First-principles data

Task: estimate the AM05 result for the La-Ni-Al compound La4NiAl3 (space group Pmm2).
Answer: density of states within about 0.2 eV of the Fermi level 1.091 states/eV per atom

Task: estimate the r2SCAN result for lanthanum gold fluoride (LaAu5F8) (space group I-4m2).
Answer: volume 18.2 Å³ per atom

Task: estimate the PBEsol result for cadmium mercury zinc selenide (CdHgZn2Se4) (space group Cm) (+2% axial strain in the [100] direction) (remark: without LO-TO splitting).
Answer: highest zone-center phonon 210 cm⁻¹

Q: What does mTASK give for ordered PbS0.8Se0.2 (space group R3m)?
A: The electron effective mass is 0.74 electron masses.

Task: estimate the r2SCAN result for Al3As3GaSb (space group P3m1) (+2.4% biaxial strain parallel to (0001)).
Answer: lowest optical phonon at the zone centre (negative if imaginary) 48.22 cm⁻¹

Q: What does r²SCAN0 give for Ge2O7ScY (space group C2)?
A: The calculated band gap is 7.06 eV.

Q: What does AM05 give for MgSe2 (space group R-3m) (+3.6% biaxial strain in the (0001) plane)?
A: The lowest optical phonon at the zone centre (negative if imaginary) is 76.26 cm⁻¹.

Task: estimate the r²SCAN+rVV10 result for S4Se2Sn3 (space group C2/m) (-4.5% strain along the [010] axis, no transverse cell relaxation).
Answer: calculated band gap 0.73 eV

Task: estimate the rVV10 result for epsilon-MoO3 (biaxially strained by +4.5% in the (001) plane, cell otherwise fixed).
Answer: energy relative to the unstrained cell 32.71 meV/atom and mean in-plane stress, positive in tension 7.531 GPa

Q: What does MS2 give for MoS2Se2Sn (space group P-6m2) (remark: doubtful: it includes the strain energy of another functional's geometry)?
A: The formation energy is -0.32 eV per atom.

Task: estimate the PBEsol result for Mg4SnS3Se2 (space group Imm2).
Answer: formation energy -1.15 eV per atom

Q: What does optB88-vdW give for the Ca-Ag-Cd compound Ca2AgCd (space group P4/mmm) (with the lattice vectors of Ca2AgIn)?
A: The density of states within about 0.2 eV of the Fermi level is 0.808 states/eV per atom and the mean Fermi velocity is 5.056 10⁵ m/s.